crystal, symmetry, functional, density of states within about 0.4 eV of the Fermi level [states/eV per atom]
MoZr2Ge6, C222, TM, 0.322